We ran r²SCAN+D3(BJ) on Y2Cl2IBr3 (P1, No. 1) and found that its E_f is -2.4 eV per atom.